First-principles data

Compound; Symmetry; Method; K0 [GPa]
V2FeO6; No. 12; r2SCAN+U; 55
Ir2CaBaSi2; No. 99; r2SCAN+rVV10; 45
InSr2SbO6; No. 12; r2SCAN; 154
Cs3TeO4F; No. 215; r2SCAN+rVV10; 27
Pd7P3; No. 148; r2SCAN; 163
ZnIrMo; No. 99; r2SCAN; 214
Y5Si3; P63/mcm; r2SCAN; 75
PdPS; Pbcn; r2SCAN+rVV10; 71